First-principles data

We ran r2SCAN on CaNi5 [P6/mmm] and found that its V/N is 13.3 A^3/atom. When tetragonal ThCr2Si2O8 [P422] is calculated with r2SCAN+U, the V/N is 11.1 A^3/atom.